Within ωB97X-D3(BJ), gaseous BeI2⁻ (doublet, anion of: beryllium diiodide) is found to have a ZPE of 0.062 eV.
the reaction MoO2Cl2* + SiCl3* → MoO2Cl* + SiCl4* on Si-terminated Mo3Si(110) was studied in harmonic transition-state theory on optB88-vdW//rev-vdW-DF2 (remark: the same calculation in rev-vdW-DF2 missed its lab check on barriers), where its log10(k$_f$/s⁻¹) at 200 °C, per site at unit coverages equals -1.9, its log10(k$_f$/s⁻¹) at 300 °C, per site at unit coverages equals 0.7, its log10(k$_f$/s⁻¹) at 400 °C, per site at unit coverages equals 2.5 and its log10 of the reverse rate coefficient in s⁻¹ per surface site at 300 °C, for unit coverages of the reacting species equals 8.7.
the antipolar Pbca phase of Hf$_{0.5}$Zr$_{0.5}$O$_2$ with Mg substituted on 3.12% of the cation sites and 1.56% of the O sites vacant for charge compensation (clamped to the polar phase's (001) plane at -3% biaxial strain, in its own lowest orientation, one quasi-random Zr16Hf15MgO63 cell) was studied in r²SCAN+rVV10, where its volume per cation site equals 32.81 Å³ and its mean biaxial stress (tension positive) equals -4.3 GPa.
Within r²SCAN+rVV10 + spin-orbit coupling, Ni on Pt's site in free-standing monolayer 1T-PtS2 (remark: such values missed their lab check) is found to have an ε(-2/-1) − E$_v$ of 2.72 eV, an E$_c$ − ε(-2/-1) of -0.71 eV and a vacuum-aligned ε(-1/-2) of -3.88 eV.
Within PBE0-D3(BJ)//ωB97X-D3(BJ), gaseous RhMe(CO)4 (name: tetracarbonyl(methyl)rhodium) (remark: not checked against measurements; the ion is at best metastable) is found to have an adiabatic EA of 0.72 eV and a first VDE of the corresponding monoanion of 1.71 eV.
Within rev-vdW-DF2, the band of the Hf-N stretch of N bonded to two C and Hf (mixed with the rock of CH3 bonded to C; rock of CH3 bonded to N; 2 modes per cell) at the reacting site after the step N-H* + Hf(NEtMe)4 → N-Hf(NEtMe)3* + HNEtMe on α-cristobalite SiO$_2$(101) slab bearing 4.9 NH$_2$ per square nanometer of surface (1.6 nm² cell) (remark: such values missed their lab check in r2SCAN+rVV10; one of several forms of this termination; the product may have lower forms) is found to have an intensity-weighted mean harmonic frequency of 553 cm^-1.
VCp2 adsorbed on hydroxylated α-Al2O3(0001), with 15.3 bridging OH per nm² (coverage 0.73 per nm², intact) was studied in r²SCAN+rVV10, where its surface deformation energy equals 0.02 eV, its deformation energy of the adsorbate equals 0.01 eV, its adsorbate-slab interaction energy, excluding deformation energies equals -0.81 eV and its dispersion component of the adsorption energy from the nonlocal correlation functional equals -0.44 eV.
the surface step cyclo[CH(SiI)CHCHCHCH]* → cyclo[CH(Si)CHCHCHCH]* + I* on the Ni-terminated δ-Ni$_2$Si(100) surface, axes b < a < c was studied in RPBE//rev-vdW-DF2, where its activation barrier relative to the adsorbed reactant equals 0.13 eV.
Within LAK with a full core hole on r²SCAN geometries, an O atom (neighbours Ga at 1.98 Å (which has 5 O), Zn at 1.99 Å (4 O), In at 2.08 Å (5 O), In at 2.20 Å (6 O)) in amorphous In-Ga-Zn oxide (In:Ga:Zn = 3:1:1) (defect-free, quenched sample 1, 1 eV broadening, energy scale calibrated to ZnO's measured peak) (remark: such values missed their lab check; a learned potential made the glass) is found to have a X-ray absorption onset E$_{onset}$ at the O K edge (0.25 Mb criterion) of 532.02 eV, an O K-edge XAS intensity-weighted average energy (IWAE, 528–548 eV) of 538.83 eV, an O K-edge XANES peak energy (peak 1 of 3) of 535.2 eV, an E$_{peak}$ (O K-edge XAS, 2nd of 3 peaks) of 540.0 eV and an energy of the 3rd of 3 peaks in the O K-edge XAS spectrum of 546.1 eV.
A surface Ru atom (bonded to 6 Al and 4 Ru, and to Si and Br of the adsorbate; 0.2 Å above the adsorbate-free surface's top heavy atom) beside reacted SiBr4 (split into BrSi (on Ru), 2 × Br (on Al and Ru) and Br (on Ru)) on clean (110)-oriented RuAl surface (coverage 1.00 per nm²) was studied in r²SCAN ΔSCF on r²SCAN+rVV10 geometries (remark: its lab check passed, but had no case like this; other products may be lower), where its Ru 3d5/2 chemical shift referenced to the substrate's own Ru 3d5/2 line equals 0.41 eV, its initial-state Ru 3d5/2 chemical shift referenced to the substrate signal equals 0.38 eV and its final-state contribution to the Ru 3d5/2 core-level shift relative to the substrate peak equals 0.03 eV.
a pair of neutral Zr and Hg atoms in vacuum (lowest electronic state found, positive if the Hg end is positive) was studied in scalar-relativistic r²SCAN, where its net electric dipole at a pair distance of 0.8 Å equals -5.27 D, its net electric dipole at a pair distance of 0.9 Å equals -5.28 D, its net electric dipole at a pair distance of 1 Å equals -4.24 D, its net electric dipole at a pair distance of 1.1 Å equals -4.67 D, its net electric dipole at a pair distance of 1.2 Å equals -5.13 D and its net electric dipole at a pair distance of 1.3 Å equals -5.51 D.
Within harmonic transition-state theory on r²SCAN+rVV10//rev-vdW-DF2, the reaction cyclo[C(CH(CH3)2)CHCHC(CH2)CHCH]* → cyclo[C(C(CH3)2)CHCHC(CH2)CHCH]* + H* on Ru(0001) (remark: the same calculation in rev-vdW-DF2 missed its lab check on barriers) is found to have a log10 k$_f$(200 °C) in s⁻¹ of 8.8, a log10 k$_f$(300 °C) in s⁻¹ of 9.5, a log10 k$_f$(400 °C) in s⁻¹ of 9.9 and a log10 of the reverse rate coefficient in s⁻¹ per surface site at 300 °C, for unit coverages of the reacting species of 5.3.
Within r²SCAN+rVV10//rev-vdW-DF2, the reaction Ti(N(CH3)2)3* → Ti(N(CH3)2)2* + N(CH3)2* on N/Ti-terminated TiN(100) (remark: the same calculation in rev-vdW-DF2 missed its lab check) is found to have an activation barrier relative to the adsorbed reactant of 1.61 eV.
Within r²SCAN on HSE06 geometries, C on the O site in ferroelectric orthorhombic HfO$_2$ (charge +3, spin 1/2, on the O site with 4 Hf at a mean 2.18 Å, about C1 symmetry, nucleus: Hf with 6 O at 2.02 to 2.32 Å and 1 C at 2.25 Å, 2.25 Å from the atom with the most spin) (remark: the electron may be partly the host's own) is found to have a N↑ − N↓ in the atom's Voronoi cell of 0.072 electrons.
Within r2SCAN, an O atom (bonded to 2 In, 1 Ga and 1 Zn at 1.83 to 2.32 Å) in amorphous InGaZnO_x (In/Ga/Zn molar ratio 1/3/2) (defect-free, quenched sample 3) (remark: such values missed their lab check; a learned potential made the glass; the sign means little, as η is near 1) is found to have an oxygen-17 quadrupolar coupling C_Q of 3.72 MHz and an EFG asymmetry parameter η of 0.98.
A Pd interstitial defect in B1 MgO was studied in r²SCAN with HSE06 band edges (remark: a lower state may be missing; such peaks were too low in GaN), where its PL band maximum ħω_max for radiative capture of a CBM electron in charge state +1 equals 2.19 eV.
Within rev-vdW-DF2, CH$_3$N(CH$_3$)CH$_2$CHN(CH$_2$)CH$_2$ adsorbate on NiSi$_2$(111), Si-terminated is found to have a smallest bond length between C of the adsorbate and Si of the surface of 2.01 angstrom, a longest intra-adsorbate C-N bond length of 1.46 angstrom and a C–C bond length in the adsorbate of 1.53 angstrom.
polar orthorhombic (Pca21) Hf$_{0.5}$Zr$_{0.5}$O$_2$ with Sc on 6.25% of the cation sites and W on 3.12% of the cation sites (stress-free, one quasi-random Zr15Hf14Sc2WO64 cell) was studied in r²SCAN+rVV10, where its calculated density equals 8.033 g/cm³ and its effective frequency of the polar phonons equals 307 cm^-1.
Within rev-vdW-DF2, an adlayer of MoCp on Mo/Si-terminated tetragonal MoSi2(110) (1.25 nm² cell) (remark: lies above a mixture of thinner and denser layers in rev-vdW-DF2) is found to have a work function at an adsorbate density of 1.6 nm⁻² of 3.78 eV and an average Bader charge per adsorbate at a coverage of 1.6 nm⁻² of -0.06 e.
Within ωB97M(2)//PBE0-D3(BJ), the gas-phase reaction Hf(MeCp)I3 → Hf(MeCp)I2 + I (remark: not checked against measurements) is found to have a bond dissociation energy at 298 K (as an enthalpy) of 346.2 kJ/mol.
The initial uptake of tricarbonyl(trimethylenemethane)ruthenium after the inhibitor acetic acid (100 Pa; a layer with a one-molecule gap in each cell wherever it stays) on Cu2O(100) with 5.6 bridging OH per nm² (a model of copper's native oxide) versus amorphous SiO2 with 4.1 OH per nm² (precursor at 10 Pa) was studied in transition-state theory on rev-vdW-DF2//r²SCAN+rVV10 (no better than guessing on published processes) (remark: this method missed its lab check on sticking probabilities; first steps on ideal surfaces, not a film's selectivity; one patch of a glass that a learned potential made; the limits are for a further step that takes 1 s or no time; the reference surface relaxed to a lower form; the slab has a lower form; this approach missed its lab check on selectivity; uptake on oxidised Cu is rough), where its lower limit of log10 of the uptake rate on oxidised Cu over that on SiO$_2$ at 150 °C equals -9.6 and its upper end of the estimated range of log10 of the oxidized Cu to SiO$_2$ uptake rate ratio at 150 °C equals -6.4.
Within r2SCAN, 4H-SiC (P63mc) at a substitutional Ga doping level of 7.6×10²⁰/cm³ (1.56% of Si lattice sites) (periodic array of neutral dopants, site beside 4 C (hexagonal), at the undoped r2SCAN lattice, site symmetry 3m, no spin-orbit coupling) (remark: not checked against measurements; another form is close in energy, and other methods may prefer it) is found to have a change in energy with doping of the lowest level arising from valence band edge splitting of -0.311 eV, a spectral weight in the lowest-energy level arising from valence band edge splitting of 14 %, a change in energy with doping of the next-to-lowest level arising from valence band edge splitting of 0.097 eV and a Bloch spectral weight of the second level of the split VBM in order of increasing energy of 85 %.
Within scalar-relativistic MP2, a pair of neutral C and Al atoms in vacuum (lowest electronic state found, relative to the separate atoms) (remark: not checked against measurements) is found to have an interatomic potential at 0.3 Å of 867.6 eV, an interatomic potential at 0.35 Å of 609.0 eV, an interatomic potential at 0.4 Å of 434.4 eV, an interatomic potential at 0.45 Å of 314.8 eV, an interatomic potential at 0.5 Å of 232.0 eV and an interatomic potential at 0.6 Å of 132.9 eV.
N on O's site in amorphous In-Ga-Zn oxide (In:Ga:Zn = 2:2:1) (charge 0, with N bonded to In at 2.07 Å, In at 2.08 Å, In at 2.11 Å) was studied in r2SCAN (remark: a learned potential made the glass), where its net Bader charge of that nitrogen atom equals -1.14 e.
The reaction OH* + BuSH → SBu* + H2O (BuSH = butanethiol) on OH-passivated 4H-SiC(0001) (one Si–OH bond per topmost Si) (0.98 nm² cell) was studied in HSE06-D3(BJ)//r²SCAN+rVV10 (remark: not checked against measurements; on the hexagonally stacked one of this polytype's two terraces), where its energy of the adsorbed products relative to the separated reactants equals 0.34 eV, its overall reaction energy, separated reactants to separated products equals 0.64 eV and its desorption energy of the gaseous by-product equals 0.30 eV.
a complex of an O vacancy with extra H and F near the SiO$_2$/InGaZnO$_4$ interface (both amorphous, model 2) (0.4 Å into the amorphous SiO2 from interface 1) was studied in HSE06 (remark: one site in one model), where its total spin magnetization in charge state 0 equals 0.00 μ_B.
An In atom (bonded to 6 O; to 5 O without the defect; 3.84 Å from the defect) at interstitial H (charge -1; as H on metal; nearest metals Ga at 1.5 Å, In at 2.3 Å, In at 2.9 Å, In at 3.1 Å and In at 3.3 Å) in amorphous In-Ga-Zn oxide (In:Ga:Zn = 2:1:1) was studied in LAK on r²SCAN geometries (remark: such values missed their lab check, which had only other elements; a learned potential made the glass; usually not the lowest form at this charge; includes a lasting rearrangement of the glass), where its ¹¹⁵In quadrupole coupling C_Q (eQV_zz/h) equals -161 MHz.
CH$_3$ adsorbed on C54-TiSi$_2$(111) with Si termination was studied in r²SCAN+rVV10//rev-vdW-DF2 (remark: the same calculation in rev-vdW-DF2 missed its lab check on binding energies), where its free energy of adsorption with harmonic vibrational contributions at 200 °C and 10 Pa equals -0.83 eV, its free energy of adsorption with harmonic vibrational contributions at 300 °C and 10 Pa equals -0.59 eV and its free energy of adsorption with harmonic vibrational contributions at 400 °C and 10 Pa equals -0.35 eV.
Within BEEF-vdW on rev-vdW-DF2 geometries, an ordered monolayer of the amine C10H6F17N (R-NH2 → RNH2*, R = 1H,1H,2H,2H-perfluorodecyl) on clean Mo(110) single-crystal surface (remark: this kind of calculation missed its lab check) is found to have a packing density with the lowest energy per molecule among 2.38, 2.86 and 3.58 of 2.38 molecules/nm².
Within LAK on r²SCAN geometries, an O atom (neighbours Ga at 1.85 Å (which has 4 O), Zn at 1.89 Å (3 O), Zn at 1.98 Å (4 O); 3.93 Å from the defect) at an O vacancy (charge +2; the missing O was bonded to 2 Ga and 1 Zn; nearest metals Zn at 1.8 Å, Ga at 2.2 Å, Ga at 2.3 Å, Zn at 2.9 Å and Zn at 3.4 Å) in non-crystalline InGaZnO$_4$ (remark: such values missed their lab check; a learned potential made the glass) is found to have an oxygen-17 quadrupolar coupling C_Q of 4.89 MHz and an EFG asymmetry parameter η of 0.25.
the gas-phase dissociative electron attachment e⁻ + SiHFI2 → SiHI2 + F⁻ was studied in CCSD(T)//ωB97X-D3(BJ) (remark: not checked against measurements), where its E$_{th}$ (thermochemical, 0 K) equals 2.99 eV.
Within LAK on r²SCAN geometries, an O atom (bonded to 1 In and 3 Zn; 3.82 Å from the defect) at interstitial H (charge -1; as H on metal; nearest metals In at 1.8 Å, In at 2.0 Å, In at 2.9 Å, Zn at 3.0 Å and Zn at 3.0 Å) in amorphous InGaZnO_x (In/Ga/Zn molar ratio 1/1/2) (remark: such values missed their lab check; a learned potential made the glass; usually not the lowest form at this charge; includes a lasting rearrangement of the glass) is found to have an oxygen-17 quadrupolar coupling C_Q of -3.78 MHz.